Compound; System; Functional; Remark; Result
a-In-Zn-O (cation ratio In:Zn = 2:1); "O atom (bonded to 1 In and 3 Zn; 2.95 Å from the defect) at interstitial H (charge +1; as a hydroxyl; nearest metals Zn at 2.4 Å, In at 2.6 Å, In at 2.7 Å, In at 2.7 Å and Zn at 3.0 Å)"; LAK on r2SCAN geometries; "such values missed their lab check; a learned potential made the glass; includes a lasting rearrangement of the glass"; ¹⁷O QCC (C_Q) -2.09 MHz
a-InGaZnO (In:Ga:Zn = 5:1:3); "O atom (bonded to 2 In, 1 Ga and 1 Zn; to 1 In, 1 Ga and 1 Zn without the defect; 3.27 Å from the defect) at an O vacancy (charge 0; the missing O was bonded to 2 In and 2 Zn; nearest metals Zn at 1.6 Å, Zn at 1.7 Å, In at 2.0 Å, In at 2.3 Å and Ga at 3.3 Å)"; HSE06 on r2SCAN geometries; "such values missed their lab check; a learned potential made the glass; the structure isn't a minimum in HSE06; the sign means little, as η is near 1"; ¹⁷O QCC (C_Q) 2.94 MHz
amorphous In-Zn oxide (In:Zn = 1:5); "O atom (bonded to 1 In and 3 Zn; 3.05 Å from the defect) at an O vacancy (charge +2; the missing O was bonded to 4 Zn; nearest metals Zn at 2.1 Å, Zn at 2.4 Å, Zn at 2.5 Å, Zn at 3.1 Å and Zn at 3.2 Å)"; r2SCAN; "such values missed their lab check; a learned potential made the glass; includes a lasting rearrangement of the glass"; "¹⁷O QCC (C_Q) -3.02 MHz; asymmetry η_Q of the quadrupole coupling tensor 0.85"
a-In-Ga-O (cation ratio In:Ga = 1:5); "O atom (bonded to 1 In and 2 Ga; 2.77 Å from the defect) at an O vacancy (charge +2; the missing O was bonded to 1 In and 2 Ga; nearest metals Ga at 2.5 Å, In at 2.7 Å, In at 3.4 Å, Ga at 3.6 Å and Ga at 3.7 Å)"; HSE06 on r2SCAN geometries; "such values missed their lab check; a learned potential made the glass; includes a lasting rearrangement of the glass"; ¹⁷O QCC (C_Q) 6.52 MHz
a-Ga2O3; O atom (bonded to 3 Ga at 1.84 to 2.00 Å) (the 3rd highest in coupling of 3 such), defect-free, melt-quenched sample 6; r2SCAN; "such values missed their lab check; a learned potential made the glass"; "¹⁷O QCC (C_Q) 5.10 MHz; asymmetry η_Q of the quadrupole coupling tensor 0.46"
a-InGaZnO (In:Ga:Zn = 2:1:3); "O atom (bonded to 1 In and 3 Zn; to 4 Zn without the defect; 2.13 Å from the defect) at interstitial H (charge -1; as H on metal; nearest metals Zn at 1.5 Å, Zn at 1.8 Å, Zn at 1.9 Å, Zn at 2.9 Å and Zn at 3.4 Å)"; HSE06 on r2SCAN geometries; "such values missed their lab check; a learned potential made the glass; usually not the lowest form at this charge; includes a lasting rearrangement of the glass"; ¹⁷O QCC (C_Q) 2.51 MHz
a-Ga-Zn-O (cation ratio Ga:Zn = 1:1); O atom (bonded to 1 Ga and 2 Zn at 1.82 to 1.96 Å), defect-free, melt-quenched sample 4; HSE06 on r2SCAN geometries; "such values missed their lab check; a learned potential made the glass"; ¹⁷O QCC (C_Q) 5.33 MHz
a-InGaZnO (In:Ga:Zn = 1:4:1); "O atom (bonded to 1 In and 2 Ga; 3.50 Å from the defect) at an O vacancy (charge +2; the missing O was bonded to 1 Ga and 2 Zn; nearest metals Ga at 2.2 Å, Zn at 2.4 Å, Zn at 2.6 Å, Ga at 3.2 Å and Ga at 3.5 Å)"; r2SCAN; "such values missed their lab check; a learned potential made the glass; includes a lasting rearrangement of the glass"; "¹⁷O QCC (C_Q) 5.09 MHz; asymmetry η_Q of the quadrupole coupling tensor 0.24"
a-In-Ga-O (cation ratio In:Ga = 1:2); "O atom (bonded to 1 In and 2 Ga; 2.98 Å from the defect) at an O vacancy (charge +2; the missing O was bonded to 2 In and 1 Ga; nearest metals Ga at 2.1 Å, In at 2.2 Å, In at 2.4 Å, Ga at 2.9 Å and Ga at 3.4 Å)"; r2SCAN; "such values missed their lab check; a learned potential made the glass"; "¹⁷O QCC (C_Q) 6.19 MHz; asymmetry η_Q of the quadrupole coupling tensor 0.43"
a-InGaZnO (In:Ga:Zn = 1:3:6); "O atom (bonded to 1 Ga and 2 Zn; 3.07 Å from the defect) at interstitial H (charge -1; as H on metal; nearest metals Zn at 1.6 Å, Zn at 1.7 Å, Zn at 2.8 Å, Zn at 2.8 Å and Ga at 2.9 Å)"; HSE06 on r2SCAN geometries; "such values missed their lab check; a learned potential made the glass; usually not the lowest form at this charge; includes a lasting rearrangement of the glass"; ¹⁷O QCC (C_Q) 4.64 MHz
a-In-Ga-O (cation ratio In:Ga = 2:1); "O atom (bonded to 3 In and 1 Ga; 3.15 Å from the defect) at an O vacancy (charge +2; the missing O was bonded to 2 In and 2 Ga; nearest metals In at 2.1 Å, Ga at 2.2 Å, In at 2.2 Å, Ga at 2.5 Å and Ga at 3.7 Å)"; HSE06 on r2SCAN geometries; "such values missed their lab check; a learned potential made the glass"; ¹⁷O QCC (C_Q) 2.06 MHz
a-InGaZnO (In:Ga:Zn = 4:1:1); "O atom (neighbours Ga at 1.85 Å (which has 5 O), In at 2.17 Å (6 O), In at 2.23 Å (7 O), Zn at 2.46 Å (5 O); 2.44 Å from the defect) at interstitial H (charge -1; as H on metal; nearest metals Zn at 1.6 Å, In at 1.9 Å, Ga at 2.8 Å, In at 2.9 Å and Ga at 3.0 Å)"; r2SCAN; "such values missed their lab check; a learned potential made the glass; usually not the lowest form at this charge; includes a lasting rearrangement of the glass"; "¹⁷O QCC (C_Q) 3.61 MHz; asymmetry η_Q of the quadrupole coupling tensor 0.12"